DFT results

| formula | system | method | remark | result |
|---|---|---|---|---|
| baddeleyite (zirconium oxide) | Hf–O complex (Hf_Zr–O_i), charge +1, spin 1/2, about C1 symmetry, nucleus: Zr with 8 O at 2.07 to 2.58 Å, 2.58 Å from the atom with the most spin | PBEsol on HSE06 geometries | this charge is never the stable one; the isotropic part is numerically unsure by about 3 MHz; the isotropic part lacks core polarization | isotropic ⁹¹Zr hyperfine coupling a 2.43 MHz |
| the reaction Al(CH3)2I* → Al(CH3)I* + CH3* on Al/Cu-terminated η2-CuAl(001) (axes b < c < a) | - | rev-vdW-DF2 | - | Al-C distance in the transition state (breaking bond) 2.87 Å; magnitude of the transition state's imaginary frequency (rigid slab) 41 cm-1; net Bader charge on the adsorbate in the transition state -0.40 e; zero-point correction to the forward barrier -0.02 eV |